Al3GaInSb5 (R3m) ((0001) in-plane biaxial strain of +3%) was studied in DFT (r2SCAN), where its elastic strain energy equals 18.65 meV atom⁻¹ and its average in-plane stress (tensile positive) equals 3.112 GPa.
HgKBr3 (Pm-3m) was studied in hybrid DFT (HSE06), where its theoretical E_g equals 0.0 eV.